Calculated properties

We ran TASK on an N vacancy near the interface of SiO2 on Si3N4 (model 2) (0.0 Å into the amorphous Si3N4 from interface 1) (remark: one site in one model; shallow levels aren't counted; its rebonding leaves an atom further out short of a bond) and found that its lowest-formation-energy charge state with the Fermi level at the valence band edge of amorphous Si3N4 is 1 e and its stable charge state at the CBM of amorphous Si3N4 is -1 e.